Simulation summary

formula & case & functional & peak kinetic energy of the most energetic secondary recoil for a primary recoil of 20.6 eV [eV] \\
\hline
antimony tritelluride & Te primary knock-on atom (PKA), tetradymite structure, recoil atom with 6 Sb bonds, 140-atom supercell at 0 K, r2SCAN+rVV10 equilibrium lattice, kicked along [0.61 -1 0.39 -0.08], 37° off the nearest bond, line of flight 1.6 Å from the Te atom 4.0 Å ahead & r2SCAN molecular dynamics & 3.7 \\